formula	symmetry	functional	remark	result
monoclinic Na₅Mg₆Zn₄Al₅S₂₀	Pc	r2SCAN	-	bulk modulus K 56 GPa
1L-antimonene in contact with PtTe₂	-	r2SCAN+rVV10 with HSE06 band edges	this method failed a lab check: a barrier's change between two contacts, against spectra	n-type Schottky barrier height 0.882 eV; p-type Schottky barrier height 0.587 eV
orthorhombic Ca₂Bi₂O₇	Imma	r2SCAN	-	calculated band gap Eg 1.00 eV
RuIn₃ (100)/Si₂N₂O (110) heterostructure	-	r2SCAN+rVV10 with HSE06 band edges	-	valence band offset (RuIn₃ relative to Si₂N₂O) 1.92 eV; conduction band offset (RuIn₃ relative to Si₂N₂O) -4.17 eV
SnO₂ (101)/TeO₂ (101), fit 2	-	r2SCAN+rVV10	-	work of separation per unit area 1.08 J m⁻²; shortest nearest-neighbor distance across the interface 2.01 Å; potential step due to the interface dipole 0.811 eV
GaP (110)/Ba₂TiO₄ (10-1) heterostructure	-	r2SCAN+rVV10 with HSE06 band edges	-	valence band offset (GaP relative to Ba₂TiO₄) 2.30 eV; conduction band offset (GaP relative to Ba₂TiO₄) -1.25 eV
β-Al₀.₅In₀.₂₅Ga₁.₂₅O₃/β-Ga₀.₅Al₁.₅O₃ heterojunction, pseudomorphic on β-Al₀.₇₅Ga₁.₂₅O₃(010)	-	a dielectric-dependent hybrid+SOC	this method failed a lab check: barrier for holes	valence band offset (β-Al0.5In0.25Ga1.25O3 relative to β-Ga0.5Al1.5O3) 0.276 eV
Fm-3m NaF(100) on P42/nmc HgI2(001), fit 2	-	r2SCAN+rVV10	-	work of separation per unit area 0.158 J m⁻²; shortest nearest-neighbor distance across the interface 3.30 Å; potential step due to the interface dipole -0.190 eV
Mo₂C (010)/Li₂Te (111)	-	r2SCAN+rVV10	-	shortest nearest-neighbor distance across the interface 2.04 Å; potential step due to the interface dipole 1.27 eV
tetragonal K₄InBr₄Cl	I4/m	G0W0 from r2SCAN	-	calculated direct–fundamental quasiparticle gap difference (G₀W₀, electron–hole interaction neglected) 0.02 eV
body-centered cubic W (110)/CaO (100), fit 2	-	r2SCAN+rVV10	-	shortest nearest-neighbor distance across the interface 1.96 Å; potential step due to the interface dipole 3.24 eV
Ti2GaN	R-3m	r2SCAN	-	enthalpy of formation -1.27 eV atom⁻¹
orthorhombic ZrNb₂AlC₂	Cmcm	r2SCAN	-	magnetic moment per atom 0.00 μ_B/atom
TiB₂ (10-12) contact on SnO₂ (100)	-	r2SCAN+rVV10 with HSE06 band edges	this method failed a lab check: a barrier's change between two metals on one substrate	n-type Schottky barrier height -0.346 eV; p-type Schottky barrier height 3.20 eV
ZnF₂ (100)/ZrSiO₄ (110), fit 2	-	r2SCAN+rVV10	-	work of separation per unit area 1.94 J m⁻²; shortest nearest-neighbor distance across the interface 1.96 Å; potential step due to the interface dipole 0.0364 eV
NdGaO₃ (001)/LaGaO₃ (100)	-	r2SCAN+rVV10	-	work of separation per unit area 3.25 J m⁻²; shortest nearest-neighbor distance across the interface 1.96 Å; potential step due to the interface dipole 0.179 eV